According to GGA-PBEsol, the band of the O-H stretch of weakly hydrogen-bonded OH bonded to Si (the lower in wavenumber of 2 such; 2 modes per cell) at the reacting site before the step O-H* + Mo(NMe2)4 → O-Mo(NMe2)3* + HNMe2 on hydroxylated α-cristobalite SiO2(101) (single silanols, 4.9 OH/nm²) (1.6 nm² surface cell) (remark: such values missed their lab check in r2SCAN+rVV10) has an intensity-weighted harmonic frequency ΣI_iω_i/ΣI_i of 3492 cm⁻¹.